Calculated properties

gas-phase reaction MoI4 + H2 → MoHI3 + HI | transition-state theory on PBE0-D3(BJ) (remark: not checked against measurements; the saddle lies below the separated products; oxidative addition wasn't searched) | log10 of the rate per molecule in s⁻¹ under 100 Pa of the co-reactant (200 °C) -8.0 | log10 of the rate per molecule in s⁻¹ under 100 Pa of the co-reactant (300 °C) -5.7 | log10 of the rate per molecule in s⁻¹ under 100 Pa of the co-reactant (400 °C) -4.1
gas-phase reaction Ga(acac)3 + H2O → Ga(OH)(acac)2 + Hacac, acac: acetylacetonato | transition-state theory on PBE0-D3(BJ) (remark: not checked against measurements; a lower saddle may have been missed; the barrier from the reactants' complex may be much higher) | log10 of the rate per molecule in s⁻¹ under 100 Pa of the co-reactant (200 °C) -6.2 | log10 of the rate per molecule in s⁻¹ under 100 Pa of the co-reactant (300 °C) -4.7 | log10 of the rate per molecule in s⁻¹ under 100 Pa of the co-reactant (400 °C) -3.6
the gas-phase reaction Ir(MeCp)(chd) + H2 → IrH(chd) + MeCpH, chd: 1,3-cyclohexadiene | transition-state theory on CCSD(T)//PBE0-D3(BJ) (remark: not checked against measurements; the saddle lies below the separated products; oxidative addition wasn't searched) | log10 of the rate per molecule in s⁻¹ under 100 Pa of the co-reactant (200 °C) -16.9 | log10 of the rate per molecule in s⁻¹ under 100 Pa of the co-reactant (300 °C) -12.1 | log10 of the rate per molecule in s⁻¹ under 100 Pa of the co-reactant (400 °C) -8.8
gas-phase reaction Cu(dmap)2 + NH3 → Cu(NH2)(dmap) + Hdmap, dmap: 1-dimethylamino-2-propoxo | transition-state theory on PBE0-D3(BJ) (remark: not checked against measurements; the saddle lies below the separated products; the barrier from the reactants' complex may be much higher) | log10 of the rate per molecule in s⁻¹ under 100 Pa of the co-reactant (200 °C) -2.4 | log10 of the rate per molecule in s⁻¹ under 100 Pa of the co-reactant (300 °C) -1.6 | log10 of the rate per molecule in s⁻¹ under 100 Pa of the co-reactant (400 °C) -1.1
gas-phase reaction Rh(dmap)3 + NH3 → Rh(NH2)(dmap)2 + Hdmap, dmap: 1-dimethylamino-2-propoxo | transition-state theory on r2SCAN-D4//PBE0-D3(BJ) (remark: not checked against measurements; the saddle lies below the separated products; the reactants first form a complex; the barrier from the reactants' complex may be much higher) | log10 of the rate per molecule in s⁻¹ under 100 Pa of the co-reactant (200 °C) 3.6 | log10 of the rate per molecule in s⁻¹ under 100 Pa of the co-reactant (300 °C) 3.4 | log10 of the rate per molecule in s⁻¹ under 100 Pa of the co-reactant (400 °C) 3.3
gas-phase reaction NiF2 + H2 → NiHF + HF | transition-state theory on ωB97M-V//PBE0-D3(BJ) (remark: not checked against measurements; the saddle lies below the separated products; oxidative addition wasn't searched) | log10 of the rate per molecule in s⁻¹ under 100 Pa of the co-reactant (200 °C) -3.2 | log10 of the rate per molecule in s⁻¹ under 100 Pa of the co-reactant (300 °C) -1.7 | log10 of the rate per molecule in s⁻¹ under 100 Pa of the co-reactant (400 °C) -0.7
gas-phase reaction Ni(acac)2 + HF → NiF(acac) + Hacac, acac: acetylacetonato | transition-state theory on PBE0-D3(BJ) (remark: not checked against measurements; the saddle lies below the separated products; a ground state's spin is unsure; the products need a change of spin; the barrier from the reactants' complex may be much higher) | log10 of the rate per molecule in s⁻¹ under 100 Pa of the co-reactant (200 °C) 0.1 | log10 of the rate per molecule in s⁻¹ under 100 Pa of the co-reactant (300 °C) 0.6 | log10 of the rate per molecule in s⁻¹ under 100 Pa of the co-reactant (400 °C) 1.0
gas-phase reaction HfCp(NMe2)3 + H2O → HfCp(NMe2)2(OH) + HNMe2 | transition-state theory on PBE0-D3(BJ) (remark: not checked against measurements; the reactants first form a complex; the barrier from the reactants' complex may be much higher) | log10 of the rate per molecule in s⁻¹ under 100 Pa of the co-reactant (200 °C) 2.2 | log10 of the rate per molecule in s⁻¹ under 100 Pa of the co-reactant (300 °C) 2.1 | log10 of the rate per molecule in s⁻¹ under 100 Pa of the co-reactant (400 °C) 2.0
gas-phase reaction Mn(iPr-amd)2 + NH3 → Mn(NH2)(iPr-amd) + HiPr-amd, iPr-amd: N,N'-diisopropylacetamidinato | transition-state theory on ωB97M(2)//PBE0-D3(BJ) (remark: not checked against measurements; the saddle lies below the separated products; the reactants first form a complex; the barrier from the reactants' complex may be much higher) | log10 of the rate per molecule in s⁻¹ under 100 Pa of the co-reactant (200 °C) -0.9 | log10 of the rate per molecule in s⁻¹ under 100 Pa of the co-reactant (300 °C) 1.0 | log10 of the rate per molecule in s⁻¹ under 100 Pa of the co-reactant (400 °C) 1.9
the gas-phase reaction Se(NMe2)2 + H2O → Se(NMe2)(OH) + HNMe2 | transition-state theory on ωB97M-V (remark: not checked against measurements; the barrier from the reactants' complex may be much higher) | log10 of the rate per molecule in s⁻¹ under 100 Pa of the co-reactant (200 °C) -14.2 | log10 of the rate per molecule in s⁻¹ under 100 Pa of the co-reactant (300 °C) -11.2 | log10 of the rate per molecule in s⁻¹ under 100 Pa of the co-reactant (400 °C) -9.1
gas-phase reaction GaI3 + HF → GaFI2 + HI | transition-state theory on CCSD(T)//PBE0-D3(BJ) (remark: not checked against measurements; the saddle lies below the separated products; the barrier from the reactants' complex may be much higher) | log10 of the rate per molecule in s⁻¹ under 100 Pa of the co-reactant (200 °C) -1.5 | log10 of the rate per molecule in s⁻¹ under 100 Pa of the co-reactant (300 °C) -0.7 | log10 of the rate per molecule in s⁻¹ under 100 Pa of the co-reactant (400 °C) 0.0
the gas-phase reaction Ti(OMe)4 + SiH4 → TiH(OMe)3 + SiH3(OMe) | transition-state theory on ωB97M(2)//PBE0-D3(BJ) (remark: not checked against measurements; the saddle lies below the separated products; a lower saddle may have been missed) | log10 of the rate per molecule in s⁻¹ under 100 Pa of the co-reactant (200 °C) -3.8 | log10 of the rate per molecule in s⁻¹ under 100 Pa of the co-reactant (300 °C) -2.8 | log10 of the rate per molecule in s⁻¹ under 100 Pa of the co-reactant (400 °C) -2.0
gas-phase reaction MgMe2 + H2O → MgMe(OH) + CH4 | transition-state theory on ωB97M(2)//PBE0-D3(BJ) (remark: not checked against measurements; the reactants first form a complex; the barrier from the reactants' complex may be much higher) | log10 of the rate per molecule in s⁻¹ under 100 Pa of the co-reactant (200 °C) 6.6 | log10 of the rate per molecule in s⁻¹ under 100 Pa of the co-reactant (300 °C) 6.1 | log10 of the rate per molecule in s⁻¹ under 100 Pa of the co-reactant (400 °C) 5.8
the gas-phase reaction SeBr2 + NH3 → SeBr(NH2) + HBr | transition-state theory on CCSD(T)//PBE0-D3(BJ) (remark: not checked against measurements; the barrier from the reactants' complex may be much higher) | log10 of the rate per molecule in s⁻¹ under 100 Pa of the co-reactant (200 °C) -1.3 | log10 of the rate per molecule in s⁻¹ under 100 Pa of the co-reactant (300 °C) -0.7 | log10 of the rate per molecule in s⁻¹ under 100 Pa of the co-reactant (400 °C) -0.3
the gas-phase reaction Ru(allyl)2(cod) + H2 → Ru(allyl)H(cod) + propene, cod: 1,5-cyclooctadiene | transition-state theory on PBE0-D3(BJ) (remark: not checked against measurements; oxidative addition wasn't searched) | log10 of the rate per molecule in s⁻¹ under 100 Pa of the co-reactant (200 °C) -6.7 | log10 of the rate per molecule in s⁻¹ under 100 Pa of the co-reactant (300 °C) -4.7 | log10 of the rate per molecule in s⁻¹ under 100 Pa of the co-reactant (400 °C) -3.3
gas-phase reaction Hf(OiPr)4 + NH3 → Hf(NH2)(OiPr)3 + iPrOH | transition-state theory on ωB97M(2)//PBE0-D3(BJ) (remark: not checked against measurements; the saddle lies below the separated products; the barrier from the reactants' complex may be much higher) | log10 of the rate per molecule in s⁻¹ under 100 Pa of the co-reactant (200 °C) -3.9 | log10 of the rate per molecule in s⁻¹ under 100 Pa of the co-reactant (300 °C) -3.0 | log10 of the rate per molecule in s⁻¹ under 100 Pa of the co-reactant (400 °C) -2.4
the gas-phase reaction Zn(NMe2)2 + H2S → Zn(NMe2)(SH) + HNMe2 | transition-state theory on CCSD(T)//PBE0-D3(BJ) (remark: not checked against measurements; the reactants first form a complex; the barrier from the reactants' complex may be much higher) | log10 of the rate per molecule in s⁻¹ under 100 Pa of the co-reactant (200 °C) 4.1 | log10 of the rate per molecule in s⁻¹ under 100 Pa of the co-reactant (300 °C) 3.9 | log10 of the rate per molecule in s⁻¹ under 100 Pa of the co-reactant (400 °C) 3.7
gas-phase reaction WO2Cl2 + SiH4 → WO2HCl + SiH3Cl | transition-state theory on CCSD(T)//PBE0-D3(BJ) (remark: not checked against measurements) | log10 of the rate per molecule in s⁻¹ under 100 Pa of the co-reactant (200 °C) -9.1 | log10 of the rate per molecule in s⁻¹ under 100 Pa of the co-reactant (300 °C) -7.0 | log10 of the rate per molecule in s⁻¹ under 100 Pa of the co-reactant (400 °C) -5.5
gas-phase reaction WEt6 + H2O → WEt5(OH) + C2H6 | transition-state theory on ωB97M(2)//PBE0-D3(BJ) (remark: not checked against measurements; the barrier from the reactants' complex may be much higher) | log10 of the rate per molecule in s⁻¹ under 100 Pa of the co-reactant (200 °C) -4.9 | log10 of the rate per molecule in s⁻¹ under 100 Pa of the co-reactant (300 °C) -3.7 | log10 of the rate per molecule in s⁻¹ under 100 Pa of the co-reactant (400 °C) -2.8
the gas-phase reaction Ru(thd)2(CO)2 + NH3 → Ru(NH2)(thd)(CO)2 + Hthd, thd: 2,2,6,6-tetramethyl-3,5-heptanedionato | transition-state theory on PBE0-D3(BJ) (remark: not checked against measurements; the barrier from the reactants' complex may be much higher) | log10 of the rate per molecule in s⁻¹ under 100 Pa of the co-reactant (200 °C) -12.9 | log10 of the rate per molecule in s⁻¹ under 100 Pa of the co-reactant (300 °C) -10.3 | log10 of the rate per molecule in s⁻¹ under 100 Pa of the co-reactant (400 °C) -8.4
gas-phase reaction TiCp2Me2 + NH3 → TiCp2Me(NH2) + CH4 | transition-state theory on ωB97M-V//PBE0-D3(BJ) (remark: not checked against measurements; the barrier from the reactants' complex may be much higher) | log10 of the rate per molecule in s⁻¹ under 100 Pa of the co-reactant (200 °C) -13.9 | log10 of the rate per molecule in s⁻¹ under 100 Pa of the co-reactant (300 °C) -11.2 | log10 of the rate per molecule in s⁻¹ under 100 Pa of the co-reactant (400 °C) -9.2
the gas-phase reaction YCp3 + HF → YCp2F + CpH | transition-state theory on PBE0-D3(BJ) (remark: not checked against measurements; the reactants first form a complex; the barrier from the reactants' complex may be much higher; at the collision or kT/h limit) | log10 of the rate per molecule in s⁻¹ under 100 Pa of the co-reactant (200 °C) 6.9
gas-phase reaction SiMe(OMe)3 + HF → SiF(OMe)3 + CH4 | transition-state theory on r2SCAN-D4//PBE0-D3(BJ) (remark: not checked against measurements; the barrier from the reactants' complex may be much higher) | log10 of the rate per molecule in s⁻¹ under 100 Pa of the co-reactant (200 °C) -11.0 | log10 of the rate per molecule in s⁻¹ under 100 Pa of the co-reactant (300 °C) -8.7 | log10 of the rate per molecule in s⁻¹ under 100 Pa of the co-reactant (400 °C) -7.1
gas-phase reaction Ga(NEtMe)3 + NH3 → Ga(NH2)(NEtMe)2 + HNEtMe | transition-state theory on r2SCAN-D4//PBE0-D3(BJ) (remark: not checked against measurements; the saddle lies below the separated products; the reactants first form a complex; the barrier from the reactants' complex may be much higher) | log10 of the rate per molecule in s⁻¹ under 100 Pa of the co-reactant (200 °C) 3.6 | log10 of the rate per molecule in s⁻¹ under 100 Pa of the co-reactant (300 °C) 3.3 | log10 of the rate per molecule in s⁻¹ under 100 Pa of the co-reactant (400 °C) 3.1
gas-phase reaction TaCl5 + H2S → TaCl4(SH) + HCl | transition-state theory on PBE0-D3(BJ) (remark: not checked against measurements; the saddle lies below the separated products; the barrier from the reactants' complex may be much higher) | log10 of the rate per molecule in s⁻¹ under 100 Pa of the co-reactant (200 °C) 0.8 | log10 of the rate per molecule in s⁻¹ under 100 Pa of the co-reactant (300 °C) 1.1 | log10 of the rate per molecule in s⁻¹ under 100 Pa of the co-reactant (400 °C) 1.4
gas-phase reaction TeEt2 + NH3 → TeEt(NH2) + C2H6 | transition-state theory on ωB97M(2)//PBE0-D3(BJ) (remark: not checked against measurements; the barrier from the reactants' complex may be much higher) | log10 of the rate per molecule in s⁻¹ under 100 Pa of the co-reactant (200 °C) -29.9 | log10 of the rate per molecule in s⁻¹ under 100 Pa of the co-reactant (300 °C) -24.1 | log10 of the rate per molecule in s⁻¹ under 100 Pa of the co-reactant (400 °C) -20.1
gas-phase reaction BiMe3 + HF → BiMe2F + CH4 | transition-state theory on ωB97M-V//PBE0-D3(BJ) (remark: not checked against measurements; the barrier from the reactants' complex may be much higher) | log10 of the rate per molecule in s⁻¹ under 100 Pa of the co-reactant (200 °C) -7.5 | log10 of the rate per molecule in s⁻¹ under 100 Pa of the co-reactant (300 °C) -5.5 | log10 of the rate per molecule in s⁻¹ under 100 Pa of the co-reactant (400 °C) -4.2
gas-phase reaction Sn(NEt2)4 + H2O → Sn(NEt2)3(OH) + HNEt2 | transition-state theory on ωB97M(2)//PBE0-D3(BJ) (remark: not checked against measurements; the barrier from the reactants' complex may be much higher) | log10 of the rate per molecule in s⁻¹ under 100 Pa of the co-reactant (200 °C) 0.9 | log10 of the rate per molecule in s⁻¹ under 100 Pa of the co-reactant (300 °C) 1.1 | log10 of the rate per molecule in s⁻¹ under 100 Pa of the co-reactant (400 °C) 1.2
the gas-phase reaction Al(hfac)3 + H2O → Al(OH)(hfac)2 + Hhfac, hfac: hexafluoroacetylacetonato | transition-state theory on ωB97M(2)//PBE0-D3(BJ) (remark: not checked against measurements; the saddle lies below the separated products; the barrier from the reactants' complex may be much higher) | log10 of the rate per molecule in s⁻¹ under 100 Pa of the co-reactant (200 °C) -7.2 | log10 of the rate per molecule in s⁻¹ under 100 Pa of the co-reactant (300 °C) -5.4 | log10 of the rate per molecule in s⁻¹ under 100 Pa of the co-reactant (400 °C) -4.2
gas-phase reaction Se(OMe)2 + H2O → Se(OH)(OMe) + MeOH | transition-state theory on PBE0-D3(BJ) (remark: not checked against measurements; the barrier from the reactants' complex may be much higher) | log10 of the rate per molecule in s⁻¹ under 100 Pa of the co-reactant (200 °C) -9.8 | log10 of the rate per molecule in s⁻¹ under 100 Pa of the co-reactant (300 °C) -7.6 | log10 of the rate per molecule in s⁻¹ under 100 Pa of the co-reactant (400 °C) -6.1
gas-phase reaction SiH2(NEt2)2 + NH3 → SiH2(NH2)(NEt2) + HNEt2 | transition-state theory on CCSD(T)//PBE0-D3(BJ) (remark: not checked against measurements; the barrier from the reactants' complex may be much higher) | log10 of the rate per molecule in s⁻¹ under 100 Pa of the co-reactant (200 °C) -11.6 | log10 of the rate per molecule in s⁻¹ under 100 Pa of the co-reactant (300 °C) -9.3 | log10 of the rate per molecule in s⁻¹ under 100 Pa of the co-reactant (400 °C) -7.6
the gas-phase reaction Ge(OEt)4 + H2O → Ge(OH)(OEt)3 + EtOH | transition-state theory on ωB97M(2)//PBE0-D3(BJ) (remark: not checked against measurements; the barrier from the reactants' complex may be much higher) | log10 of the rate per molecule in s⁻¹ under 100 Pa of the co-reactant (200 °C) -4.6 | log10 of the rate per molecule in s⁻¹ under 100 Pa of the co-reactant (300 °C) -3.5 | log10 of the rate per molecule in s⁻¹ under 100 Pa of the co-reactant (400 °C) -2.7